compound	case	functional	remark	Cl 2p3/2 XPS binding energy referred to the vacuum level of the surface before adsorption and calibrated to a single measured peak [eV]
(101) face of alpha-cristobalite SiO₂ carrying 4.9 hydroxyls per square nanometre as single silanols	Cl atom (in AlCl3HHfO2; bonded to Hf; one of 2 alike) of the adsorbed product of the step Al-O-H* + HfCl4 → Al-O-HfCl3* + HCl (earlier: AlMe3 monomer binds at O-H and loses Me as CH4, then H2O replaces the grafted group's Me with OH, releasing CH4 (twice)), adsorbate coverage of 0.61 per nm²	PBEsol ΔSCF on r2SCAN+rVV10 geometries	its lab check passed, but had no case like this; the product may have lower forms	204.33